r2SCAN predicts that La2PF2 [P-3m1] has a shear modulus G of 42 GPa and a Young modulus of 108 GPa.

r2SCAN predicts that Th2CSb [R-3m] has a shear modulus G of 52 GPa and a Young modulus of 135 GPa.

r²SCAN+U predicts that nickel germanate [Pnma, No. 62] has a shear modulus G of 72 GPa and a Young modulus of 186 GPa.

r²SCAN+rVV10 gives BaIr4Sb12 [Im-3, No. 204] a shear modulus G of 48 GPa and a Young modulus of 124 GPa.

r2SCAN gives ScHf3Al8 [R3m, No. 160] a shear modulus G of 101 GPa and a Young modulus of 237 GPa.

r2SCAN gives Ba3CaAl8O16 [P-31m] a shear modulus G of 53 GPa and a Young modulus of 135 GPa.

r2SCAN gives cristobalite-type boron phosphate [I-4, No. 82] a shear modulus G of 66 GPa and a Young modulus of 148 GPa.

r2SCAN gives NiRh3 [Pmmn, No. 59] a shear modulus G of 92 GPa and a Young modulus of 243 GPa.

r2SCAN gives VCrB3 [Cmcm, No. 63] a shear modulus G of 225 GPa and a Young modulus of 523 GPa.

r2SCAN gives Ruddlesden-Popper Sr2FeO4 a shear modulus G of 71 GPa and a Young modulus of 178 GPa.

r2SCAN gives Fe7Rh2Al [P4/mmm, No. 123] a shear modulus G of 92 GPa and a Young modulus of 239 GPa.

r2SCAN gives Co4Al3Si [P4/mmm] a shear modulus G of 123 GPa and a Young modulus of 308 GPa.